- hexafluorobutadiene adsorbed on α-cristobalite SiO2(101) with 4.9 F per nm², undissociated, 0.61 molecules/nm²: HSE06-D3//r²SCAN+rVV10 (remark: not checked against measurements) adsorption energy, negative when adsorption is favourable -0.36 eV
- polar Pca2₁ phase of ZrO2 with 3.12 cat.% Zn and compensating vacancies on 1.56% of O sites, (001) film, 0% biaxial strain, Zr31ZnO63 SQS cell, homogeneous polarization switching via Pbcm with O crossing the cation planes: GGA-PBEsol (remark: not checked against measurements) ferroelectric switching barrier 129.1 meV per formula unit, energy difference between the reversed and initial states at fixed dopant positions 0.0 meV per formula unit, P_s along c (ΔP/2) 65.8 μC/cm²
- a-In-Sn-Zn-O (In:Sn:Zn = 1:1:1) containing an H_i defect: DD-PBE0 (remark: a learned potential made the glass; leaves out levels buried in the valence band) standard deviation among sites of the filled Kohn-Sham level of hydrogen, charge state -1 0.20 eV
- amorphous gallium-zinc oxide (1:1 Ga:Zn), Ga atom (bonded to 4 O; 3.81 Å from the defect) at interstitial H (charge +1; as a hydroxyl; nearest metals Ga at 2.4 Å, Zn at 2.7 Å, Ga at 2.8 Å, Zn at 2.8 Å and Ga at 3.4 Å): r²SCAN (remark: not checked against measurements; a learned potential made the glass; without the cell's charged background, about 0.2 eV higher per unit of positive charge; with the core hole its sign may differ) initial-state Ga 1s core-level binding energy shift relative to the Ga average in the defect-free film 0.08 eV, initial-state contribution to the Ga 1s binding energy shift, referenced to the same atom with no defect present 0.01 eV
- clean (0001) surface of cobalt, Cl atom (bonded to 3 Co of the surface; one of 3 alike) of reacted PCl3 (split into P (on Co) and 3 × Cl (on Co)), adsorption density 1.19 nm⁻²: PBEsol ΔSCF on r²SCAN+rVV10 geometries (remark: its lab check passed, but had no case like this; other products may be lower) Cl 2p3/2 BE (vs. E_F, one-point calibration to experiment) 198.64 eV
- amorphous gallium-zinc oxide (5:1 Ga:Zn), Ga atom (bonded to 4 O; to 5 O without the defect; 2.19 Å from the defect) at an O vacancy holding two H (charge +2; as one H on metal and a hydroxyl; the missing O was bonded to 3 Ga; nearest metals Ga at 1.8 Å, Ga at 2.0 Å, Ga at 2.2 Å, Ga at 3.1 Å and Zn at 3.6 Å): r²SCAN (remark: such values missed their lab check; a learned potential made the glass) gallium-71 quadrupolar coupling C_Q -21.3 MHz, electric field gradient asymmetry parameter 0.73
- 5-layer stack of H-MoTe2 in AbA BcB AbA CaC AbA stacking, atomic planes listed from the bottom, A/B/C for anions and a/b/c for cations: DFT-LDA (remark: not checked against measurements) ⟨φ⟩_2 − ⟨φ⟩_1 (layer averages of the electrostatic potential at the atoms, numbered from the lowest layer) -48.6 mV, ⟨φ⟩_3 − ⟨φ⟩_2 (layer averages of the electrostatic potential at the atoms, numbered from the lowest layer) 62.7 mV, ⟨φ⟩_4 − ⟨φ⟩_3 (layer averages of the electrostatic potential at the atoms, numbered from the lowest layer) 65.0 mV, ⟨φ⟩_5 − ⟨φ⟩_4 (layer averages of the electrostatic potential at the atoms, numbered from the lowest layer) -75.5 mV
- 3C-SiC [F-43m], Cr on Si's site, charge +1, 1 unpaired electron, no free-carrier scattering: r²SCAN + T-matrix and Boltzmann transport (remark: this method missed its lab check on dopants that give free carriers; the defect's scattering is probably a little low; leaves out scattering by the defect's spin or reorientation; may not be converged in the phonon mesh) concentration of defects at which the phonon thermal conductivity at 300 K falls by 10% 6.8e+18 per cm³, concentration of defects at which the phonon thermal conductivity at 300 K falls by 50% 1.5e+20 per cm³
- a Si vacancy near the interface of Si2N2O on Si(001), 3.5 Å into the Si from interface 2, at a site bonded to 4 Si: HSE (remark: one site in one model; a nearby site is lower; a lower state of another sort isn't counted; includes a wider rearrangement of the stack; its rebonding leaves an atom further out short of a bond; not converged with the cell's size; this method missed its lab check; includes rebonding) vertical charge transition level above the Si VBM (charge +1 → 0) 0.80 eV, structural relaxation energy after vertical charging, q = +1 to q = 0 0.33 eV, vertical charge transition level above the Si VBM (charge 0 → +1) 0.11 eV, structural relaxation energy after vertical charging, q = 0 to q = +1 0.36 eV, ΔQ between the relaxed geometries of charge states +1 and 0 20.9 amu^½ Å
- diffusion of the interstitial F along the (131) twin boundary in C54 TiSi2, with a the shortest axis and c the longest: r²SCAN (remark: not checked against measurements; some host atoms leave their sites in the lowest form) lowest-direction migration energy relative to bulk 0.73 eV, migration barrier in the easiest direction minus the bulk's, plus the segregation energy -0.28 eV
- crystalline silicon (Fd-3m) doped to 1.5×10²¹ cm⁻³ with substitutional cadmium (3.12 atomic percent), periodically doped with neutral impurities, r2SCAN cell parameters from before doping: r²SCAN (remark: not checked against measurements) computed band gap change due to dopant-induced lattice strain alone 0.025 eV
- non-crystalline In–Ga–Zn oxide with [In]:[Ga]:[Zn] = 3:1:1, Ga atom (bonded to 4 O at 1.82 to 1.86 Å), pristine, quenched model 8: r²SCAN (remark: such values missed their lab check; a learned potential made the glass) gallium-71 quadrupolar coupling C_Q 14.8 MHz, electric field gradient asymmetry parameter 0.74
- unsupported ultrathin film of rutile-phase TiO2 (P42/mnm) consisting of 6 cation planes parallel to (110), 1 Si_Ti in a bare 2×1 cell of 38 Å², dopants in the first subsurface cation layer: r²SCAN on r²SCAN+rVV10 geometries (remark: not checked against measurements) solution energy (taking up α-cristobalite and giving off rutile TiO2) 1.137 eV per Si, ΔE_vac(doped) − ΔE_vac(undoped) with ΔE_vac taken as dopant-side face minus far face 0.11 eV
- reaction of H3O⁺(aq) with the SiO2 model cluster SiF3-OSiH3 that hydrolyzes the Si–O bond, no further explicit waters, etchant at 1 mol/L, associative path: DLPNO-CCSD(T)/CBS//B3LYP-D4 plus ωB97M-V/SMD solvation (remark: this method missed its lab check; with so few waters the separated reactants lie too high, so the etchant seems too reactive) G(TS1) − G(separated reactants) for Si–O bond formation with H transfer at 25 °C 115.1 kJ/mol, ΔG(separated reactants → intermediate adduct) at 25 °C 73.2 kJ/mol, Gibbs free energy ΔG at 25 °C of the second transition state, in which the Si–O bond breaks and H is transferred, referenced to infinitely separated reactants 113.9 kJ/mol, Gibbs energy ΔG of the post-reactive complex relative to the reactants at infinite separation (25 °C) 54.9 kJ/mol
- amorphous In-Ga-Zn oxide (In:Ga:Zn = 1:2:1), Zn atom (bonded to 4 O; 3.16 Å from the defect) at an O vacancy holding two H (charge +2; as one H on metal and a hydroxyl; the missing O was bonded to 2 Ga and 1 Zn; nearest metals Ga at 1.7 Å, Zn at 2.1 Å, Ga at 2.9 Å, Ga at 3.1 Å and Zn at 3.3 Å): HSE06 on r²SCAN geometries (remark: such values missed their lab check; a learned potential made the glass; includes a lasting rearrangement of the glass) ⁶⁷Zn NQCC (C_Q) -29.8 MHz
- non-crystalline In–Ga–Zn oxide with [In]:[Ga]:[Zn] = 3:2:1, Ga atom (bonded to 5 O; 2.73 Å from the defect) at interstitial H (charge -1; as a hydroxyl; nearest metals Zn at 2.4 Å, Zn at 2.6 Å, Ga at 2.7 Å, In at 2.7 Å and In at 3.0 Å): LAK on r²SCAN geometries (remark: such values missed their lab check; a learned potential made the glass; metals trap two of the electrons, and in HSE06 such forms are almost never as stable as charge +1; includes a lasting rearrangement of the glass) gallium-71 quadrupolar coupling C_Q 8.8 MHz